Compound & Case & Theory & Remark & Result \\
\hline
gas-phase oxidative addition TaHCp2 + HF → TaH2Cp2F & - & transition-state theory with Eckart tunneling on PBE0-D3(BJ)//ωB97X-D3(BJ) & the same calculation in ωB97M-V missed its lab check on rates; needs a change of spin, so may be far slower; overstated, as the saddle lies below the reactants; may be far slower at low pressure; a path in another spin may be far faster; strong spin-orbit coupling is left out & log10 of the rate constant in cm³ molecule⁻¹ s⁻¹ (100 °C, singlet path, high-pressure limit) -11.8; log10 of the rate constant in cm³ molecule⁻¹ s⁻¹ (200 °C, singlet path, high-pressure limit) -12.2; log10 of the rate constant in cm³ molecule⁻¹ s⁻¹ (300 °C, singlet path, high-pressure limit) -12.5; log10 of the rate constant in cm³ molecule⁻¹ s⁻¹ (400 °C, singlet path, high-pressure limit) -12.6 \\
the gas-phase protolysis CoCl2 + HCOOH → Co(HCOO)Cl + HCl & - & transition-state theory with Eckart tunneling on PW6B95-D3(BJ)//ωB97X-D3(BJ) & the same calculation in ωB97M-V missed its lab check on rates; overstated, as the saddle lies below the reactants & log10 of the rate constant in cm³ molecule⁻¹ s⁻¹ (100 °C, high-pressure limit) -10.8; log10 of the rate constant in cm³ molecule⁻¹ s⁻¹ (200 °C, high-pressure limit) -11.2; log10 of the rate constant in cm³ molecule⁻¹ s⁻¹ (300 °C, high-pressure limit) -11.5; log10 of the rate constant in cm³ molecule⁻¹ s⁻¹ (400 °C, high-pressure limit) -11.7 \\
protolytic elimination of CH4 from SiClF2CH3 + HF to form SiClF3 in the gas phase & - & transition-state theory with Eckart tunneling on ωB97M-V//ωB97X-D3(BJ) & this method missed its lab check on rates & log10 of the rate constant in cm³ molecule⁻¹ s⁻¹ (100 °C, high-pressure limit) -34.4; log10 of the rate constant in cm³ molecule⁻¹ s⁻¹ (200 °C, high-pressure limit) -30.0; log10 of the rate constant in cm³ molecule⁻¹ s⁻¹ (300 °C, high-pressure limit) -27.2; log10 of the rate constant in cm³ molecule⁻¹ s⁻¹ (400 °C, high-pressure limit) -25.1 \\
vapor-phase conversion of Ir(CH2CHCH2)(CO)2 into IrH(CH2CHCH2)(CH3O)(CO)2 via CH3OH oxidative addition & - & transition-state theory with Eckart tunneling on ωB97M-V//ωB97X-D3(BJ) & this method missed its lab check on rates; may be far slower at low pressure & log10 of the rate constant in cm³ molecule⁻¹ s⁻¹ (100 °C, high-pressure limit) -33.4; log10 of the rate constant in cm³ molecule⁻¹ s⁻¹ (200 °C, high-pressure limit) -29.6; log10 of the rate constant in cm³ molecule⁻¹ s⁻¹ (300 °C, high-pressure limit) -27.0; log10 of the rate constant in cm³ molecule⁻¹ s⁻¹ (400 °C, high-pressure limit) -25.1 \\
gas-phase abstraction Mo((CH3)3CN)2(N(CH3)2)2 + CH3 → Mo((CH3)3CN)2(CH3NCH2)(N(CH3)2) + CH4 & - & transition-state theory with Eckart tunneling on r²SCAN-D4//ωB97X-D3(BJ) & not checked against measurements & log10 of the rate constant in cm³ molecule⁻¹ s⁻¹ (100 °C, high-pressure limit) -15.5; log10 of the rate constant in cm³ molecule⁻¹ s⁻¹ (200 °C, high-pressure limit) -15.1; log10 of the rate constant in cm³ molecule⁻¹ s⁻¹ (300 °C, high-pressure limit) -14.8; log10 of the rate constant in cm³ molecule⁻¹ s⁻¹ (400 °C, high-pressure limit) -14.6 \\
the gas-phase protolysis Ti(CH3O)2Cl2 + CH3OH → Ti(CH3O)3Cl + HCl & - & transition-state theory with Eckart tunneling on PBE0-D3(BJ)//ωB97X-D3(BJ) & the same calculation in ωB97M-V missed its lab check on rates & log10 of the rate constant in cm³ molecule⁻¹ s⁻¹ (100 °C, high-pressure limit) -15.8; log10 of the rate constant in cm³ molecule⁻¹ s⁻¹ (200 °C, high-pressure limit) -15.5; log10 of the rate constant in cm³ molecule⁻¹ s⁻¹ (300 °C, high-pressure limit) -15.3; log10 of the rate constant in cm³ molecule⁻¹ s⁻¹ (400 °C, high-pressure limit) -15.2 \\
gas-phase silylation reaction SiF4 + Si2Cl6 → SiCl3SiF3 + SiCl3F & - & transition-state theory with Eckart tunneling on ωB97M-V//ωB97X-D3(BJ) & not checked against measurements & log10 of the rate constant in cm³ molecule⁻¹ s⁻¹ (100 °C, high-pressure limit) -55.6; log10 of the rate constant in cm³ molecule⁻¹ s⁻¹ (200 °C, high-pressure limit) -46.9; log10 of the rate constant in cm³ molecule⁻¹ s⁻¹ (300 °C, high-pressure limit) -41.2; log10 of the rate constant in cm³ molecule⁻¹ s⁻¹ (400 °C, high-pressure limit) -37.1 \\
gas-phase proton-transfer ligand exchange between WOF4 and (CH3)2NNH2 forming WO(CH3N(CH3)NH)F3 + HF & - & transition-state theory with Eckart tunneling on PW6B95-D3(BJ)//ωB97X-D3(BJ) & the same calculation in ωB97M-V missed its lab check on rates; overstated, as the saddle lies below the reactants & log10 of the rate constant in cm³ molecule⁻¹ s⁻¹ (100 °C, high-pressure limit) -13.7; log10 of the rate constant in cm³ molecule⁻¹ s⁻¹ (200 °C, high-pressure limit) -14.1; log10 of the rate constant in cm³ molecule⁻¹ s⁻¹ (300 °C, high-pressure limit) -14.3; log10 of the rate constant in cm³ molecule⁻¹ s⁻¹ (400 °C, high-pressure limit) -14.4 \\
protolytic elimination of HBr from SiBr2Cl2 + HCl to form SiBrCl3 in the gas phase & - & transition-state theory with Eckart tunneling on PW6B95-D3(BJ)//ωB97X-D3(BJ) & the same calculation in ωB97M-V missed its lab check on rates & log10 of the rate constant in cm³ molecule⁻¹ s⁻¹ (100 °C, high-pressure limit) -35.4; log10 of the rate constant in cm³ molecule⁻¹ s⁻¹ (200 °C, high-pressure limit) -30.7; log10 of the rate constant in cm³ molecule⁻¹ s⁻¹ (300 °C, high-pressure limit) -27.6; log10 of the rate constant in cm³ molecule⁻¹ s⁻¹ (400 °C, high-pressure limit) -25.4 \\
protolytic elimination of HBr from TiBr4 + CH3CH2OH to form Ti(CH3CH2O)Br3 in the gas phase & - & transition-state theory with Eckart tunneling on r²SCAN-D4//ωB97X-D3(BJ) & the same calculation in ωB97M-V missed its lab check on rates & log10 of the rate constant in cm³ molecule⁻¹ s⁻¹ (100 °C, high-pressure limit) -15.2; log10 of the rate constant in cm³ molecule⁻¹ s⁻¹ (200 °C, high-pressure limit) -15.0; log10 of the rate constant in cm³ molecule⁻¹ s⁻¹ (300 °C, high-pressure limit) -14.9; log10 of the rate constant in cm³ molecule⁻¹ s⁻¹ (400 °C, high-pressure limit) -14.7 \\
gas-phase abstraction reaction of Si(CH3)4 with NH2 to give Si(CH2)(CH3)3 and NH3 & - & transition-state theory with Eckart tunneling on CCSD(T)//ωB97X-D3(BJ) & this method's rates of abstraction were about tenfold off measurements & log10 of the rate constant in cm³ molecule⁻¹ s⁻¹ (100 °C, high-pressure limit) -16.5; log10 of the rate constant in cm³ molecule⁻¹ s⁻¹ (200 °C, high-pressure limit) -15.8; log10 of the rate constant in cm³ molecule⁻¹ s⁻¹ (300 °C, high-pressure limit) -15.2; log10 of the rate constant in cm³ molecule⁻¹ s⁻¹ (400 °C, high-pressure limit) -14.8 \\
gas-phase reaction Si(CH3)3(N(CH3)2) + SiCl(OSiH3)3 → SiCl(CH3)3 + Si(OSiH3)3(N(CH3)2) & second reactant: a molecular model of a chloride; surface modeled: silica & transition-state theory with Eckart tunneling on ωB97M-V//ωB97X-D3(BJ) & not checked against measurements; part of the path wasn't followed, so the barrier may be higher & log10 of the rate constant in cm³ molecule⁻¹ s⁻¹ (100 °C, high-pressure limit) -31.7; log10 of the rate constant in cm³ molecule⁻¹ s⁻¹ (200 °C, high-pressure limit) -28.9; log10 of the rate constant in cm³ molecule⁻¹ s⁻¹ (300 °C, high-pressure limit) -27.0; log10 of the rate constant in cm³ molecule⁻¹ s⁻¹ (400 °C, high-pressure limit) -25.6 \\
protolytic elimination of HCl from WO(NH2)3Cl + NH3 to form WO(NH2)4 in the gas phase & - & transition-state theory with Eckart tunneling on PW6B95-D3(BJ)//ωB97X-D3(BJ) & the same calculation in ωB97M-V missed its lab check on rates & log10 of the rate constant in cm³ molecule⁻¹ s⁻¹ (100 °C, high-pressure limit) -23.5; log10 of the rate constant in cm³ molecule⁻¹ s⁻¹ (200 °C, high-pressure limit) -21.0; log10 of the rate constant in cm³ molecule⁻¹ s⁻¹ (300 °C, high-pressure limit) -19.5; log10 of the rate constant in cm³ molecule⁻¹ s⁻¹ (400 °C, high-pressure limit) -18.5 \\
vapor-phase conversion of NiCl2 into NiH(SiCl3)Cl2 via SiHCl3 oxidative addition & - & transition-state theory with Eckart tunneling on r²SCAN-D4//ωB97X-D3(BJ) & the same calculation in ωB97M-V missed its lab check on rates; in ωB97M-V at 300 °C it's limited by the product's own Gibbs energy, so only an upper bound; a species has a lower, rearranged form; a species has a lower isomer; part of the path wasn't followed, so the barrier may be higher; needs a change of spin, so may be far slower; a far lower saddle may exist; may be far slower at low pressure; a species is a high-lying quintet, not what would really form & log10 of the rate constant in cm³ molecule⁻¹ s⁻¹ (100 °C, triplet path, high-pressure limit) -49.6; log10 of the rate constant in cm³ molecule⁻¹ s⁻¹ (200 °C, triplet path, high-pressure limit) -41.6; log10 of the rate constant in cm³ molecule⁻¹ s⁻¹ (300 °C, triplet path, high-pressure limit) -36.4; log10 of the rate constant in cm³ molecule⁻¹ s⁻¹ (400 °C, triplet path, high-pressure limit) -32.7 \\
vapor-phase protolysis MoO2F2 + CH3CH(CH3)OH -> MoO2(CH3CH(CH3)O)F + HF & - & transition-state theory with Eckart tunneling on PW6B95-D3(BJ)//ωB97X-D3(BJ) & the same calculation in ωB97M-V missed its lab check on rates & log10 of the rate constant in cm³ molecule⁻¹ s⁻¹ (100 °C, high-pressure limit) -16.1; log10 of the rate constant in cm³ molecule⁻¹ s⁻¹ (200 °C, high-pressure limit) -16.0; log10 of the rate constant in cm³ molecule⁻¹ s⁻¹ (300 °C, high-pressure limit) -15.9; log10 of the rate constant in cm³ molecule⁻¹ s⁻¹ (400 °C, high-pressure limit) -15.8 \\
gas-phase oxidative addition of CH4 to Ir(Me-amd)(CO)2 to give IrH(Me-amd)(CH3)(CO)2 & Me-amd: N,N'-dimethylacetamidinate & transition-state theory with Eckart tunneling on r²SCAN-D4//ωB97X-D3(BJ) & the same calculation in ωB97M-V missed its lab check on rates; may be far slower at low pressure & log10 of the rate constant in cm³ molecule⁻¹ s⁻¹ (100 °C, high-pressure limit) -32.6; log10 of the rate constant in cm³ molecule⁻¹ s⁻¹ (200 °C, high-pressure limit) -28.4; log10 of the rate constant in cm³ molecule⁻¹ s⁻¹ (300 °C, high-pressure limit) -25.6; log10 of the rate constant in cm³ molecule⁻¹ s⁻¹ (400 °C, high-pressure limit) -23.6 \\
gas-phase ligand-exchange reaction HfF4 + SiH2I2 → HfF3I + SiH2FI & - & transition-state theory with Eckart tunneling on ωB97M-V//ωB97X-D3(BJ) & not checked against measurements & log10 of the rate constant in cm³ molecule⁻¹ s⁻¹ (100 °C, high-pressure limit) -19.3; log10 of the rate constant in cm³ molecule⁻¹ s⁻¹ (200 °C, high-pressure limit) -18.3; log10 of the rate constant in cm³ molecule⁻¹ s⁻¹ (300 °C, high-pressure limit) -17.6; log10 of the rate constant in cm³ molecule⁻¹ s⁻¹ (400 °C, high-pressure limit) -17.1 \\
the gas-phase ligand exchange In(CH3)3 + SiCl(CH3)3 → In(CH3)2Cl + Si(CH3)4 & - & transition-state theory with Eckart tunneling on ωB97M-V//ωB97X-D3(BJ) & not checked against measurements & log10 of the rate constant in cm³ molecule⁻¹ s⁻¹ (100 °C, high-pressure limit) -33.6; log10 of the rate constant in cm³ molecule⁻¹ s⁻¹ (200 °C, high-pressure limit) -29.9; log10 of the rate constant in cm³ molecule⁻¹ s⁻¹ (300 °C, high-pressure limit) -27.4; log10 of the rate constant in cm³ molecule⁻¹ s⁻¹ (400 °C, high-pressure limit) -25.7 \\
gas-phase ligand exchange WH2Cp2 + SiH3N(CH3)2 → WH(N(CH3)2)Cp2 + SiH4 & - & transition-state theory with Eckart tunneling on r²SCAN-D4//ωB97X-D3(BJ) & not checked against measurements; part of the path wasn't followed, so the barrier may be higher & log10 of the rate constant in cm³ molecule⁻¹ s⁻¹ (100 °C, high-pressure limit) -47.4; log10 of the rate constant in cm³ molecule⁻¹ s⁻¹ (200 °C, high-pressure limit) -40.8; log10 of the rate constant in cm³ molecule⁻¹ s⁻¹ (300 °C, high-pressure limit) -36.5; log10 of the rate constant in cm³ molecule⁻¹ s⁻¹ (400 °C, high-pressure limit) -33.4 \\
gas-phase ligand exchange GeH4 + Al(N(CH3)2)3 → GeH3N(CH3)2 + AlH(N(CH3)2)2 & - & transition-state theory with Eckart tunneling on PW6B95-D3(BJ)//ωB97X-D3(BJ) & not checked against measurements & log10 of the rate constant in cm³ molecule⁻¹ s⁻¹ (100 °C, high-pressure limit) -20.9; log10 of the rate constant in cm³ molecule⁻¹ s⁻¹ (200 °C, high-pressure limit) -19.4; log10 of the rate constant in cm³ molecule⁻¹ s⁻¹ (300 °C, high-pressure limit) -18.4; log10 of the rate constant in cm³ molecule⁻¹ s⁻¹ (400 °C, high-pressure limit) -17.6 \\
gas-phase reaction of Rh(C2H4)2(acac) with CH3CH2I to give Rh(C2H4)2(C2H5)(acac)I & acac: acetylacetonate & transition-state theory with Eckart tunneling on PBE0-D3(BJ)//ωB97X-D3(BJ) & the same calculation in ωB97M-V missed its lab check on rates; may be far slower at low pressure; backside and radical paths weren't searched & log10 of the rate constant in cm³ molecule⁻¹ s⁻¹ (100 °C, high-pressure limit) -34.7; log10 of the rate constant in cm³ molecule⁻¹ s⁻¹ (200 °C, high-pressure limit) -30.6; log10 of the rate constant in cm³ molecule⁻¹ s⁻¹ (300 °C, high-pressure limit) -27.9; log10 of the rate constant in cm³ molecule⁻¹ s⁻¹ (400 °C, high-pressure limit) -25.9 \\
protolytic elimination of CH4 from SiClI(CH3)2 + HI to form SiClI2CH3 in the gas phase & - & transition-state theory with Eckart tunneling on PW6B95-D3(BJ)//ωB97X-D3(BJ) & the same calculation in ωB97M-V missed its lab check on rates & log10 of the rate constant in cm³ molecule⁻¹ s⁻¹ (100 °C, high-pressure limit) -38.5; log10 of the rate constant in cm³ molecule⁻¹ s⁻¹ (200 °C, high-pressure limit) -33.3; log10 of the rate constant in cm³ molecule⁻¹ s⁻¹ (300 °C, high-pressure limit) -29.9; log10 of the rate constant in cm³ molecule⁻¹ s⁻¹ (400 °C, high-pressure limit) -27.5 \\
gas-phase reaction Mo(cyclo[CH2CHCHCHCHCHCH])(CO)2 + Si(OH)(CH3)(OSiH3)2 → MoH(cyclo[CH2CHCHCHCHCHCH])(OSi(CH3)(OSiH3)2)(CO)2 & second reactant: a molecular model of a silanol beside a methyl; surface modeled: a low-k organosilicate & transition-state theory with Eckart tunneling on PBE0-D3(BJ)//ωB97X-D3(BJ) & not checked against measurements & log10 of the rate constant in cm³ molecule⁻¹ s⁻¹ (100 °C, high-pressure limit) -15.8; log10 of the rate constant in cm³ molecule⁻¹ s⁻¹ (200 °C, high-pressure limit) -16.0; log10 of the rate constant in cm³ molecule⁻¹ s⁻¹ (300 °C, high-pressure limit) -16.2; log10 of the rate constant in cm³ molecule⁻¹ s⁻¹ (400 °C, high-pressure limit) -16.3 \\
protolytic elimination of HF from AlCl2F + HCl to form AlCl3 in the gas phase & - & transition-state theory with Eckart tunneling on r²SCAN-D4//ωB97X-D3(BJ) & the same calculation in ωB97M-V missed its lab check on rates; overstated, as the saddle lies below the reactants & log10 of the rate constant in cm³ molecule⁻¹ s⁻¹ (100 °C, high-pressure limit) -13.6; log10 of the rate constant in cm³ molecule⁻¹ s⁻¹ (200 °C, high-pressure limit) -12.7; log10 of the rate constant in cm³ molecule⁻¹ s⁻¹ (300 °C, high-pressure limit) -12.2; log10 of the rate constant in cm³ molecule⁻¹ s⁻¹ (400 °C, high-pressure limit) -11.9 \\